Simulation summary

Crystal & Symmetry & System & Method & Remark & Result \\
\hline
Sr2AsBr & R-3m & (0001) biaxial strain, ε = +1.2% & WC & - & calculated smallest valence-to-conduction band gap at the same k-point 1.522 eV \\
KAg2RhF6 & R-3 & - & r²SCAN & - & volumetric mass density 5.051 g/cm3; mean nearest-neighbour distance 2.115 Å; lattice parameter a 6.153 Å; lattice parameter c 14.19 Å; average nearest-neighbor distance at the 6-coordinate K site 2.578 Å \\
FeCo$_{2}$Ga & No. 225 & biaxial ε$_{∥}$ = +2.4%, (001) plane & HSE06 & without LO-TO splitting & maximum zone-center phonon frequency (no LO-TO splitting) 253 cm⁻¹ \\
chalcostibite copper antimony disulfide & - & -1.5% biaxial strain parallel to (001), zero out-of-plane strain & r²SCAN & - & E(ε) − E(0) 4.011 meV per atom; average in-plane stress (tensile positive) -2.124 GPa \\
Ti$_{5}$Ir$_{3}$ & No. 123 & - & PBEsol & - & density of electronic states g(E) within roughly 0.2 eV on either side of the Fermi level 0.675 states/eV per atom; G$_{H}$ 65.32 GPa; VRH Young's modulus 177.2 GPa; stiffness matrix element C11 239.8 GPa; stiffness matrix element C12 200.8 GPa; stiffness matrix element C13 175.9 GPa \\
CsRbLi$_{2}$Te$_{2}$ & No. 99 & - & DD-RSH-CAM & - & calculated band gap 3.56 eV \\
Li3InAl2S6 & I-4 & - & MVS & doubtful & direction-averaged hole mass m$_{h}$ (harmonic mean) 0.869 m₀ \\
AgIn2AsS2 & I-4m2 & - & SevenNet-0 (machine-learned potential) & without LO-TO splitting & maximum zone-center phonon frequency (no LO-TO splitting) 257 cm⁻¹ \\